formula  space group  method  result
orthorhombic TiCu  #51  LDA  density of states within about 0.2 eV of the Fermi level 1.354 states/eV per atom; mean Fermi velocity 2.023 10⁵ m/s; spin polarisation near the Fermi level 3.42 %; largest spin moment on one atom 0.137 μB
trigonal K3ScV2O8  #164  HSE06  calculated smallest direct gap 4.902 eV